Simulation summary

[PBEsol] Tl (P63/mmc), at 2 GPa (remark: without LO-TO splitting): highest phonon wavenumber at q = 0 (without LO–TO splitting) = 98 cm⁻¹
[PBE] rock-salt tantalum(IV) carbide, (001) biaxial strain, ε = +1% (remark: without LO-TO splitting): highest phonon wavenumber at q = 0 (without LO–TO splitting) = 547 cm⁻¹